Calculated properties

bare bixbyite In2O3(111), surface In atom (bonded to 5 O, and to Cl of the adsorbate; 0.9 Å below the adsorbate-free surface's top heavy atom; one of 2 alike) beside reacted BCl3 (split into BCl2 (on O) and Cl (on In)), coverage 0.56 per nm² by PBEsol ΔSCF on r2SCAN+rVV10 geometries (remark: its lab check passed, but had no case like this; its calibration, in a metal, may not carry over; other products may be lower) → In 3d5/2 binding energy (referenced to the vacuum level of the adsorbate-free surface, calibrated to one measured line) 449.57 eV